[r2SCAN+rVV10 with HSE06 band edges] W₀.₇₅Mo₀.₂₅S₂/MoTe₂ heterobilayer: CBO (W0.75Mo0.25S2 − MoTe2) = -0.155 eV
[r2SCAN+rVV10] PdAs₂(110) (Pa3̄) deposited on BAs(110) (F4̄3m) (remark: this method failed a lab check: work of separation): interface separation energy = 1.65 J/m2
[r2SCAN+rVV10] Nb(110) (Im3̄m) deposited on Al₄CO₄(010) (Cmc2₁): shortest interatomic distance across the interface = 2.09 Å, interfacial dipole energy = 0.130 eV
[r2SCAN+rVV10 with HSE06 band edges] P-4m2 AlGaAs2(112) [zincblende (110)] on Cmc21 Bi2SiO5(100): VBO (AlGaAs₂ − Bi₂SiO₅) = 2.63 eV, CBO (AlGaAs₂ − Bi₂SiO₅) = 0.638 eV
[r2SCAN+rVV10 with HSE06 band edges] Al(111) (Fm3̄m) contact to Te₄O₉(0001) (R3̄) (remark: this method failed a lab check: a barrier's change between two metals on one substrate): electron injection barrier = 0.117 eV, hole injection barrier = 3.50 eV
[r2SCAN+rVV10 with HSE06 band edges] NaCl(100) (Fm3̄m)/ZrS₃(001) (P2₁/m) junction: VBO (NaCl − ZrS₃) = -0.959 eV, CBO (NaCl − ZrS₃) = 3.76 eV
[r2SCAN+rVV10 with HSE06 band edges] Fm-3m Pt(111) on P-3m1 SrZn2P2(0001) (remark: this method failed a lab check: a barrier's change between two metals on one substrate): electron injection barrier = 0.687 eV, hole injection barrier = 0.758 eV
[HSE06 with spin–orbit coupling] Ge/Sn₀.₀₃₁₂₅Ge₀.₉₆₈₇₅ interface, coherently strained to (001)-oriented Si₀.₇₅Ge₀.₂₅: CBO (Sn0.03125Ge0.96875 − Ge) = -0.0221 eV, VBO (Ge − Sn0.03125Ge0.96875) = -0.0684 eV, computed bandgap of Ge = 0.583 eV, computed bandgap of Sn0.03125Ge0.96875 = 0.493 eV